Computed values

adsorbed Ru(PF₃)₄ on Ru(0001) with preadsorbed N at 3.8 atoms/nm², simulation cell of 1.59 nm² in the surface plane / optB88-vdW//rev-vdW-DF2 (remark: the same calculation in rev-vdW-DF2 missed its lab check on clean surfaces; an adsorbed state may be short-lived) / formation energy taking Ru(s), HF(g), PH₃(g) and H₂(g) as the reference states: -9.64 eV / change in adsorption energy relative to the clean surface (positive = weaker binding): 0.45 eV
low-density amorphous structure of InGaZnO₄ at 5.24 grams per cubic centimetre, Zn atom (neighbours O at 1.90, 1.95, 2.07 and 2.13 Å; nearest metal Ga at 2.83 Å), defect-free quenched configuration #6 / LAK ΔSCF on r2SCAN geometries (remark: not checked against measurements; a learned potential made the glass) / ΔBE(Zn 2p) relative to the Zn mean in the defect-free film: 0.22 eV
silanol-terminated SiO₂ (α-cristobalite, (101) face) with 4.9 single ≡Si–OH sites per nm², O atom (in C4H12NOSi; bonded to H and Si; accepting an H bond from O, donating an H bond to O) of the adsorbed product of the step O-SiH2(NEt2)* + N2O → O-SiH(NEt2)(OH)* + N2 (earlier: SiH2(NEt2)2 binds at O-H and loses NEt2 as HNEt2), adsorbed at a surface density of 0.61 × 10¹⁴ per cm² / r2SCAN ΔSCF on r2SCAN+rVV10 geometries (remark: its lab check passed, but had no case like this; the product may have lower forms) / O 1s BE (vs. E_vac of the adsorbate-free surface, one-point calibration to experiment): 538.22 eV / O 1s core-level shift with respect to the substrate line: 0.24 eV / O 1s BE shift from the substrate line (initial-state part only): -0.03 eV / relaxation contribution to the O 1s chemical shift with respect to the substrate peak: 0.27 eV
slab model of the orthorhombic Pca21 ZrO₂ (111) surface (free-standing, 5 cation layers), polar direction [001], 1×2 periodicity, adsorbed F⁻ (positive face) and F substituting for lattice O (negative face), each at 1 per 92 Å² cell / r2SCAN+rVV10 (remark: not checked against measurements) / bulk-referenced out-of-plane strain between cation planes 1 and 2 (labeled from the face with positive bound polarization charge): 0.2 % / bulk-referenced out-of-plane strain between cation planes 2 and 3 (labeled from the face with positive bound polarization charge): 0.2 % / bulk-referenced out-of-plane strain between cation planes 3 and 4 (labeled from the face with positive bound polarization charge): 0.3 % / bulk-referenced out-of-plane strain between cation planes 4 and 5 (labeled from the face with positive bound polarization charge): -0.2 %
unpassivated silicon (100) in the p(2×2) tilted-dimer structure, intact adsorbed SiH2, adsorbed at a surface density of 0.85 × 10¹⁴ per cm² / r2SCAN on r2SCAN+rVV10 geometries / ΔE_vac relative to the adsorbate-free surface: -0.24 eV
α-Al2O3 (R-3c), Os on Al's site, net spin 1 μB at charge 0 and 0 μB at charge -1 / HSE06 hybrid DFT (remark: such barriers missed their lab check, and real ones can be far lower) / electron capture barrier Eb (classical, CCD, initial charge state q = 0): 1.10 eV / Marcus barrier for electron capture in charge state 0: 0.95 eV
amorphous HfO₂ with 6.7 OH per 100 Å² of surface, reaction O-H* + BuCCH → O-(BuCCH·H)* (BuCCH = 1-hexyne), lateral cell area: 1.19 nm² / r2SCAN+rVV10 (remark: one patch of a glass that a learned potential made) / Bader net atomic charge of the reacting H at the saddle point: 0.61 e / Bader net atomic charge of the reacting C at the saddle point: -0.42 e
SiF* + H* → HF* + Si* on the silicon-terminated (111) surface of NiSi₂ / r2SCAN+rVV10//rev-vdW-DF2 (remark: not checked against measurements) / reaction energy at infinite separation of the adsorbed species: 1.23 eV
wurtzite gallium mononitride (P6₃mc), Na_Ga center, overall spin moment 1 μB when the defect charge is -1, 0 μB when it is -2 / r2SCAN meta-GGA (remark: this method missed its lab check) / ε(-/2-) − Ev: 0.84 eV / Ec − ε(-/2-): 1.53 eV
freestanding 2H-phase MoS₂ monolayer with one S atom replaced by N under 2% in-plane biaxial tension / r2SCAN+rVV10 (remark: such values missed their lab check) / ε(+/0) − Ev: -0.14 eV / Ec − ε(+/0): 1.43 eV / CTL (+1/0) w.r.t. vacuum: -6.15 eV / ε(0/-) − Ev: 0.79 eV / Ec − ε(0/-): 0.51 eV / CTL (0/-1) w.r.t. vacuum: -5.23 eV
reaction Ir(acac)* → Ir* + acac* on Ir(111), acac: acetylacetonate / harmonic transition-state theory on rev-vdW-DF2 (remark: this method missed its lab check on barriers) / log10 k_fwd (s⁻¹) at 200 °C: 0.5 / log10 k_fwd (s⁻¹) at 300 °C: 2.8 / log10 k_fwd (s⁻¹) at 400 °C: 4.5 / log10(k_rev/s⁻¹) at 300 °C, per site at unit coverages: 7.7
beta-trisilicon tetranitride, N_Si center, charge -3, atom: N with 2 Si at 1.61 Å, 1.9 Å from the defect / r2SCAN ΔSCF (remark: such values missed their lab check) / N 1s core-level shift relative to the same site in the perfect crystal: -4.11 eV / N 1s core-level shift with respect to the site-averaged pristine bulk value: -4.01 eV / N 1s initial-state CLS vs. the equivalent site in defect-free bulk: -3.96 eV / final-state relaxation contribution to the N 1s BE shift from the perfect-lattice value at the same site: -0.15 eV